Simulation summary

MgGa2Te4 (space group I-4), (211) surface by r2SCAN+rVV10 => E_surf 0.52 J/m^2